Simulation summary

According to DFT-HSE06, Ag2AuSbTe4 (space group No. 121) has a calculated E_gap of 0.00 eV.

According to PBEsol+SOC, WCo2Cu (space group No. 139) has a calculated E_gap of 0.00 eV.

According to HISS, Ag2CdSiSeTe3 (space group No. 8) (-3.6% biaxial strain parallel to (100)) has a calculated E_gap of 1.56 eV.

At the r²SCAN+rVV10 level, B4AlSb3As2 (space group No. 44) shows a calculated E_gap of 0.00 eV.